Computed values

Calculations on Rb3AgF4 [Immm] with PET-MAD-S 1.6 (machine-learned potential) yield a volume of 20.6 Å³ per atom.
Calculations on V4MoSc [F-43m, No. 216] with WC yield a volume of 14.9 Å³ per atom.
With r²SCAN, we obtain for Sn2MoNb5 [P-4m2, No. 115] a volume of 18.2 Å³ per atom.
With HSE06, we obtain for AlIn2Sc [I-4m2, No. 119] a volume of 21.3 Å³ per atom.
With PBEsol, we obtain for Rb2Cd2SSe2 [C2/m] a volume of 30.6 Å³ per atom.
With LAK, we obtain for Au2YBa [P4/mmm, No. 123] a volume of 28.7 Å³ per atom.
With HSE06+D3, we obtain for Br2ICl [C2/m, No. 12] (+1.5% isotropic strain within the (001) plane) a volume of 37.6 Å³ per atom.
With r2SCAN+rVV10, we obtain for Ge2SeTe [R3m, No. 160] a volume of 26.8 Å³ per atom.
Calculations on Ti3Ni [Pm-3n] with PBEsol yield a volume of 14.5 Å³ per atom.
Calculations on Al7As5Sb2 [R3m] (at 1.5 GPa) with PBEsol yield a volume of 24.0 Å³ per atom.
Calculations on B4P2AsSb [Pmm2] with GFN1-xTB (tight binding) yield a volume of 13.3 Å³ per atom.
With LDA, we obtain for ZnMgSe2 [P-4m2, No. 115] (1/1 SL) a volume of 23.3 Å³ per atom.